Computed values

| Crystal | Symmetry | System | Method | Remark | Result |
|---|---|---|---|---|---|
| h-BN | P63/mmc | Be on B's site, at the measured lattice, charge 0, spin 1/2, about C2v symmetry, nucleus: N with 2 B at 1.41 Å and 1 Be at 1.54 Å, 2.69 Å from the atom with the most spin, mean of 2 alike | HSE06 hybrid DFT | - | p contribution to the site's PAW-sphere spin magnetisation 0.038 electrons |
| single Re adatom on a free-standing pristine 1T-PtS2 monolayer | - | - | HSE06+rVV10 on r²SCAN+rVV10 geometries | not checked against measurements; assumes that the spin changes freely; at its deepest site the atom has taken the place of one Pt, which it pushed off | through-sheet diffusion barrier from the deepest site 1.50 eV |
| β-gallium sesquioxide | - | pair made of Hf incorporated on the Ga sublattice and a vacant O site, Ga site with 6 O neighbours at a mean 2.00 Å and O site with 3 Ga neighbours at a mean 1.87 Å, magnetic moment 1 μ_B at q = +2 and 0 μ_B at q = +1, metastable configuration at q = +2 | r²SCAN + one-dimensional multiphonon theory with HSE06 coupling | one charge is never the lowest (negative U); the pair isn't bound at some charges; the host also self-traps holes; from an extrapolated curve; the repulsion is overstated; such values missed their lab check badly, and real capture can be far faster | direct multiphonon hole capture cross-section at 300 K, charge state +1 5e-21 cm² |
| gaseous CuHCl | - | name: chlorohydridocopper | binary-encounter-Bethe (BEB) theory on G0W0 levels//ωB97X-D3(BJ) | not checked against measurements | electron-impact ionisation rate coefficient for Maxwellian electrons at kT = 2 eV 1.6e-16 m³/s; electron-impact ionisation rate coefficient for Maxwellian electrons at kT = 3 eV 1.4e-15 m³/s; electron-impact ionisation rate coefficient for Maxwellian electrons at kT = 5 eV 9.8e-15 m³/s; electron-impact ionisation rate coefficient for Maxwellian electrons at kT = 10 eV 5.1e-14 m³/s |
| intermediate minimum on the reaction profile for Si–O scission by OH⁻ in the water-solvated SiO2 model cluster Si(OSiH3)F2-OSiH3 | - | 4 further explicit waters, etchant at 1 mol/L, associative path; at this point: adduct | ωB97M-V/SMD//B3LYP-D4 | - | Si-O WBO (bond to leaving group) 0.64; intrinsic atomic orbital partial charge on the central silicon atom 1.93 e; IAO partial charge of the leaving oxygen atom -1.00 e |
| uncovered (111) face of iridium | - | band of the symmetric Si-C stretch of CH3 bonded to Si (one mode per cell) at the reacting site after the step SiHMe3 → SiMe3* + H*, cell covering 1.0 square nanometres | DFT (PBEsol) | the product may have lower forms | average length of the stretching bonds 1.883 Å |
| Y on Hf's site near the interface of amorphous HfO2 on amorphous InGaZn4O7 | - | 0.7 Å into the amorphous HfO2 from interface 1, at a site bonded to 5 O | HSE06 hybrid DFT | one site in one model; shallow levels aren't counted | equilibrium charge state for E_F = E_VBM of a-InGaZn4O7 1 e; stable defect charge for the Fermi level at the bottom of the conduction band of amorphous InGaZn4O7 -1 e |
| bare tetragonal SrTiO3(001), SrO-ended | - | ordered monolayer of the carboxylic acid C9H18O2 (R-COOH → RCOO* + H*, R = octyl, H* on a surface anion) | optB88-vdW on rev-vdW-DF2 geometries | not checked against measurements; a small difference, which magnifies errors | grafting energy per additional molecule between grafting densities of 3.30 and 4.95 nm⁻² (negative = favourable) -2.5 eV |